{"compound": "Al4TiO8", "space_group": "C2/m", "method": "r²SCAN", "shear modulus [GPa]": 104, "Young's modulus [GPa]": 263}
{"compound": "Mo2ThSi2C", "space_group": "P4/mmm", "method": "r²SCAN", "shear modulus [GPa]": 108, "Young's modulus [GPa]": 274}
{"compound": "Al5ZnHf2", "space_group": "Pbam", "method": "r²SCAN", "shear modulus [GPa]": 81, "Young's modulus [GPa]": 196}
{"compound": "CdPtCa", "space_group": "Pnma", "method": "r²SCAN+rVV10", "shear modulus [GPa]": 28, "Young's modulus [GPa]": 74}